Formula	Case	Method	Remark	ΔE_TS (vs. separated reactants) [eV]	Surface reaction barrier starting from the adsorbed state [eV]
amorphous SiO2 film surface with an areal OH density of 4.1/nm²	reaction O-H* + Hf(NEtMe)4 → O-Hf(NEtMe)3* + HNEtMe (Hf(NEtMe)4 = tetrakis(ethylmethylamido)hafnium) at a full inhibitor layer of butylphosphonic acid (bound by BuPO3H2 + OH* → PC4H10O3* + H2O; 3.4 per nm²), slab cell with a surface area of 1.45 nm²	rev-vdW-DF2//r²SCAN+rVV10	not checked against measurements; from a constrained structure, not a true saddle; one patch of a glass that a learned potential made; the slab has a lower form	4.95	5.85